Calculated properties

| formula | space group | measured | theory | remark | result |
|---|---|---|---|---|---|
| NiSi(001) (Pnma) with a HfN(100) (Fm-3m) overlayer | - | - | r2SCAN+rVV10 | - | work of separation W<sub>sep</sub> 2.40 J m-2; shortest nearest-neighbor distance across the interface 1.87 Å; work function of HfN minus that of NiSi -2.37 eV |
| Pt<sub>2</sub>Si on top of Ge(110) | - | - | r2SCAN with HSE06 band edges | - | n-type Schottky barrier 0.612 eV; p-type Schottky barrier 0.0407 eV |
| (Dy,Lu)O<sub>x</sub>-inserted amorphous SiO<sub>2</sub>/HfO<sub>2</sub> (inserted cations: 75% Dy, 25% Lu) | - | - | r2SCAN meta-GGA | a learned potential made the glass | change in threshold voltage -0.380 V; change in thickness on adding the layer 2.49 Å; energy per cation with respect to the bulk crystalline oxide -0.058 eV |
| Al(110) (Fm-3m) with a V<sub>3</sub>Ge(100) (Pm-3n) overlayer, coincidence cell 3 | - | - | r2SCAN+rVV10 | - | work of separation W<sub>sep</sub> 3.52 J m-2; shortest nearest-neighbor distance across the interface 2.51 Å; work function of V<sub>3</sub>Ge minus that of Al -0.438 eV |
| Pt(100) (Fm-3m) on a BN(110) (F-43m) substrate | - | - | r2SCAN+rVV10 with HSE06 band edges | this method failed a lab check: a barrier's change between two metals on one substrate | n-type Schottky barrier 3.28 eV; p-type Schottky barrier 2.51 eV |
| Zr3AlN | Cmcm | - | r2SCAN meta-GGA | - | density 5.97 g/cm³; energy above the lowest-energy combination of other phases -44 meV/atom; cohesive energy per atom 6.19 eV per atom; DOS at the Fermi level 0.51 per eV per atom |
| YInO<sub>3</sub>(10-10) (P6<sub>3</sub>cm) with a Pb(100) (Fm-3m) overlayer, coincidence cell 2 | - | - | r2SCAN+rVV10 | this method failed a lab check: work of separation | work of separation W<sub>sep</sub> 0.817 J m-2 |
| As<sub>2</sub>Te<sub>3</sub>(001) (C2/m) with a SiS<sub>2</sub>(010) (Ibam) overlayer | - | - | r2SCAN+rVV10 | - | work of separation W<sub>sep</sub> 0.211 J m-2; shortest nearest-neighbor distance across the interface 3.46 Å; interface dipole Δ -0.118 eV |
| P-3m1 SnS2(0001) on Pbam Bi2Al4O9(010) | - | - | r2SCAN+rVV10 with HSE06 band edges | - | band offset VBM(SnS<sub>2</sub>) − VBM(Bi<sub>2</sub>Al<sub>4</sub>O<sub>9</sub>) -0.876 eV; band offset CBM(SnS<sub>2</sub>) − CBM(Bi<sub>2</sub>Al<sub>4</sub>O<sub>9</sub>) -2.45 eV |
| orthorhombic CaTiO3 | Pnma | formation enthalpy -1660.6 kJ/mol, or -3.4422 eV/atom (298 K) | r2SCAN meta-GGA | - | formation enthalpy -3.4 eV per atom |
| Pmc21 ScAlN2(010) [wurtzite (10-10)] on P21 HfZrO4(001) [ferroelectric hafnia (100)] | - | - | r2SCAN+rVV10 with HSE06 band edges | - | band offset VBM(ScAlN<sub>2</sub>) − VBM(HfZrO<sub>4</sub>) 2.00 eV; band offset CBM(ScAlN<sub>2</sub>) − CBM(HfZrO<sub>4</sub>) 0.491 eV |
| Nb<sub>2</sub>O<sub>5</sub>(111) (C2/c) with a Na(110) (Im-3m) overlayer | - | - | r2SCAN+rVV10 | this method failed a lab check: work of separation | work of separation W<sub>sep</sub> 1.34 J m-2 |